First-principles data

DFT (r2SCAN) predicts that monoclinic Ba3 Bi1 O6 (space group P21/c) has a shear modulus of 27.0 GPa, a Young's modulus of 73.1 GPa, a Poisson ratio of 0.35, a density of 6.47 g/cm³, a hydrostatic bulk modulus of 81.5 GPa and a universal anisotropy index of 0.51. DFT (r2SCAN) gives triclinic Ir1 O9 P3 (space group P-1) a shear modulus of 29.7 GPa, a Young's modulus of 64.3 GPa, a Poisson ratio of 0.08, a density of 3.93 g/cm³, a hydrostatic bulk modulus of 22.6 GPa and a universal anisotropy index of 2.3. DFT (r2SCAN) predicts that Ti4AuGaC2 (space group P-6m2) has a shear modulus of 90.6 GPa, a Young's modulus of 229 GPa, a Poisson ratio of 0.26, a density of 7.29 g/cm³, a hydrostatic bulk modulus of 160 GPa and a universal anisotropy index of 0.20. DFT (r2SCAN) gives orthorhombic Cu1 Pd2 Ti3 (space group Cmmm) a shear modulus of 55.7 GPa, a Young's modulus of 149 GPa, a Poisson ratio of 0.34, a density of 7.75 g/cm³, a hydrostatic bulk modulus of 151 GPa and a universal anisotropy index of 1.3.